DFT results

monoclinic HfZrFe2Cu (Cc) by OFR2 (remark: doubtful: it includes the strain energy of another functional's geometry) => mixing energy relative to Zr2Fe2Cu and Hf2Fe2Cu in the C2/c structure 1.377 meV per atom